MgO (magnesium monoxide), boron–boron defect pair (B_{Mg}–B_{Mg}), in the q = +2 charge state
functional: r2SCAN
remark: such values missed their lab check, which had only other elements; the frozen core may make Mg's shifts 10 to 20% too large
initial-state Mg 2p BE shift vs. the perfect crystal (avg. of 2 atoms, 2.5 Å from defect center): 0.95 eV
initial-state Mg 2p BE shift vs. the perfect crystal (avg. of 2 atoms, 2.6 Å from defect center): 0.84 eV
initial-state Mg 2p BE shift vs. the perfect crystal (avg. of 2 atoms, 3.5 Å from defect center): 0.79 eV
initial-state Mg 2p BE shift vs. the perfect crystal (avg. of 2 atoms, 4.1 Å from defect center): 0.95 eV